We ran rev-vdW-DF2 on dissociation of adsorbed SiCl3I into SiCl2I* and Cl* on Si-terminated NiSi2(111) (remark: not checked against measurements) and found that its reaction energy with each species adsorbed separately is -1.12 eV.